Calculated properties

| compound | space group | system | theory | remark | result |
|---|---|---|---|---|---|
| Cs3PS3 | R3m | +0.75% uniaxial strain along [1-100] | DFT (r2SCAN) | - | energy relative to the unstrained cell 0.087 meV/atom; uniaxial stress, positive in tension 0.105 GPa |
| LiHg2TlSe2S2 | C2 | - | DFT-PBEsol | doubtful: the gap is so narrow that the bands may be inverted | mean electron mass 0.04 electron masses |
| zirconium niobium carbide ZrNb3C4 | Pm-3m | - | DFT (r2SCAN) | - | density of states within about 0.2 eV of the Fermi level 0.325 states/eV per atom |
| tin platinum selenide SnPt2Se6 | P-3m1 | +1.5% biaxial strain in the (0001) plane | HSE06+D3(BJ) | - | calculated band gap 0.0 eV |